Calculated properties

## LaNi2SbAs (space group P4/nmm)
r²SCAN results
density: 8.05 g/cm³
energy above competing phases: -15 meV/atom
cohesive energy: 4.57 eV/atom
states at Fermi level: 0.36 per eV per atom

## Mg4AuIn2 (space group I4/mmm)
r2SCAN+rVV10 results
density: 5.67 g/cm³
energy above competing phases: 16 meV/atom
cohesive energy: 2.61 eV/atom
states at Fermi level: 0.31 per eV per atom

## CaPdF4 (space group I4/mcm)
r²SCAN results
density: 4.59 g/cm³
energy above competing phases: 8 meV/atom
cohesive energy: 4.44 eV/atom
experiment: density 4.58 g/cm³ (KBrF4 type, X-ray)

## LiMnZn6 (space group P4/mmm)
r²SCAN results
density: 6.77 g/cm³
energy above competing phases: 28 meV/atom
cohesive energy: 1.81 eV/atom
states at Fermi level: 0.32 per eV per atom

## BaAu3Ga2 (space group Cmcm)
r²SCAN results
density: 10.90 g/cm³
energy above competing phases: -16 meV/atom
cohesive energy: 3.59 eV/atom
states at Fermi level: 0.47 per eV per atom

## Sc12Fe12B48F (space group P2/m), NM calculation
r²SCAN results
density: 4.63 g/cm³
cohesive energy: 6.12 eV/atom
states at Fermi level: 0.268 per eV per atom

## LiV54 (space group P4/mmm), NM calculation
r²SCAN results
density: 6.27 g/cm³
cohesive energy: 4.55 eV/atom
states at Fermi level: 1.393 per eV per atom

## RhSb3 (space group Im-3)
r²SCAN results
density: 7.71 g/cm³
energy above competing phases: -65 meV/atom
cohesive energy: 3.71 eV/atom
states at Fermi level: 0.00 per eV per atom
experiment: density 7.9 g/cm³ (skutterudite, 298 K, X-ray density)

## NbTe5 (space group Cmcm)
r2SCAN+rVV10 results
density: 6.27 g/cm³
energy above competing phases: 62 meV/atom
cohesive energy: 3.47 eV/atom
states at Fermi level: 0.40 per eV per atom

## ErPdGa (space group Pnma)
r²SCAN results
density: 10.01 g/cm³
energy above competing phases: -40 meV/atom
states at Fermi level: 0.52 per eV per atom

## α-barium pentafluoroaluminate
r²SCAN results
density: 4.59 g/cm³
energy above competing phases: -6 meV/atom
cohesive energy: 5.49 eV/atom
experiment: density 4.53 g/cm³ (α, orthorhombic, powder)

## germanium diarsenide (space group Pbam)
r2SCAN+D4 results
density: 5.09 g/cm³
energy above competing phases: -23 meV/atom

## Sr2CuGeSi2 (space group Fmmm)
r²SCAN results
density: 4.42 g/cm³
energy above competing phases: 0 meV/atom
cohesive energy: 4.02 eV/atom
states at Fermi level: 0.12 per eV per atom

## LiPd2Cu5 (space group Pbam)
r²SCAN results
density: 9.02 g/cm³
energy above competing phases: 9 meV/atom
cohesive energy: 3.80 eV/atom
states at Fermi level: 0.31 per eV per atom

## La2PS (space group R-3m)
r2SCAN+rVV10 results
density: 5.35 g/cm³
energy above competing phases: -4 meV/atom
cohesive energy: 5.97 eV/atom
states at Fermi level: 0.36 per eV per atom

## LiCuTa2O6 (space group R3)
r²SCAN results
density: 8.14 g/cm³
energy above competing phases: 52 meV/atom
cohesive energy: 6.43 eV/atom